{"formula": "HfRhSn", "sg": "P-62c", "case": "crystal structure from r2SCAN", "xc": "r2SCAN + Boltzmann transport with a constant mean free path", "remark": "this method missed its lab check; so anisotropic that a polycrystal's value can lie far from the mean", "apparent carrier density from the size of the mean Hall coefficient at 295 K [×10²² cm⁻³]": 0.466, "Hall mobility at 295 K per nm of mean free path [cm²/(V s)]": 3.68}
{"formula": "HfAu", "sg": "P4/nmm", "case": "r2SCAN structure", "xc": "LAK + Boltzmann transport with a constant mean free path", "remark": "the same calculation in r2SCAN missed its lab check", "apparent carrier density from the size of the mean Hall coefficient at 295 K [×10²² cm⁻³]": 5.06, "Hall mobility at 295 K per nm of mean free path [cm²/(V s)]": 0.840}
{"formula": "LaIrP", "sg": "I41md", "case": "crystal structure from r2SCAN", "xc": "LAK + Boltzmann transport with a constant mean free path", "remark": "the same calculation in r2SCAN missed its lab check", "apparent carrier density from the size of the mean Hall coefficient at 295 K [×10²² cm⁻³]": 2.97, "Hall mobility at 295 K per nm of mean free path [cm²/(V s)]": 1.07}
{"formula": "ZrBe2", "sg": "P6/mmm", "case": "crystal structure from r2SCAN", "xc": "HSE06 + Boltzmann transport with a constant mean free path", "remark": "the same calculation in r2SCAN missed its lab check; the lattice has imaginary phonons at 295 K in one or more functionals", "apparent carrier density from the size of the mean Hall coefficient at 295 K [×10²² cm⁻³]": 4.16, "Hall mobility at 295 K per nm of mean free path [cm²/(V s)]": 1.53}